{"compound": "C2TaZr", "space_group": "P4/mmm", "method": "GGA-PBE", "resistivity times mean free path, ρλ (in the basal plane) [10⁻¹⁶ Ω m²]": 10.32, "resistivity times mean free path, ρλ (along c) [10⁻¹⁶ Ω m²]": 9.365}
{"compound": "γ-TiAl", "space_group": "P4/mmm", "system": "+1.5% biaxial strain in the (001) plane", "method": "r²SCAN", "resistivity times mean free path, ρλ (in the basal plane) [10⁻¹⁶ Ω m²]": 8.487, "resistivity times mean free path, ρλ (along c) [10⁻¹⁶ Ω m²]": 10.74, "energy relative to the unstrained cell [meV/atom]": 4.454, "mean in-plane stress, positive in tension [GPa]": 2.803}
{"compound": "AlB2-type B2V", "space_group": "P6/mmm", "system": "under 10 GPa pressure", "method": "GGA-PBEsol", "resistivity times mean free path, ρλ (in the basal plane) [10⁻¹⁶ Ω m²]": 7.366, "resistivity times mean free path, ρλ (along c) [10⁻¹⁶ Ω m²]": 6.196}
{"compound": "α-Ti", "method": "r²SCAN", "resistivity times mean free path, ρλ (in the basal plane) [10⁻¹⁶ Ω m²]": 13.09, "resistivity times mean free path, ρλ (along c) [10⁻¹⁶ Ω m²]": 10.48}